compound	space group	theory	lowest optical phonon at the zone centre (negative if imaginary) [cm⁻¹]
ScAu3	Pmmn	WC	62.85
Cs2BaI4	C2/m	DFT (PBEsol)	29.64
WRuCu₂Al₆	Amm2	DFT (PBEsol)	80.27
MnNiCu₂	I4/mmm	DFT (PBEsol)	182.8
CdHgZn₂Te₄	Cm	Stillinger-Weber (force field)	47.72
Al₅PAsSb₃	R3m	MACE-MPA-0 (machine-learned potential)	39.23
Zr₅Ru₄Ni	P4/mmm	DFT (PBEsol)	51.12
TaNb₂W₈	C2/m	PET-MAD-S 1.6 (machine-learned potential)	99.55
La₆GeTe₅	C2/m	DFT (PBEsol)	52.30
In3PSb2	Cm	DFT (PBEsol)	35.98
Ti₄CrAlC₂	P-6m2	MACE-MPA-0 (machine-learned potential)	73.70
BaIn3Bi	I4mm	r2SCAN meta-GGA	22.60
Ba₄Mg₃Ag	P4/mmm	DFT (PBEsol)	35.04
ScTiNi	Pnma	PET-OMat-S (machine-learned potential)	97.30
Ta₈Cr	I4/mmm	DFT (PBEsol)	78.60
Cs₄KAu₅	P4/mmm	DFT (PBEsol)	18.37
Bi2AsSe	R-3m	DFT (PBEsol)	48.00
WPd₁₂	Im-3	EAM (force field)	64.67
LiRuO₃	Pnma	MACE-MPA-0 (machine-learned potential)	68.55
Co₂CuSn₄	R-3m	DFT (PBEsol)	82.79
Ta₃Ru₄Al	R-3m	MACE-MPA-0 (machine-learned potential)	85.18
Cu₅Al₂Si	I4/mmm	MACE-MPA-0 (machine-learned potential)	100.6
FeCo3Ni2	C2/m	DFT (PBEsol)	121.5
InGa₃	I4/mmm	DFT (PBEsol)	24.22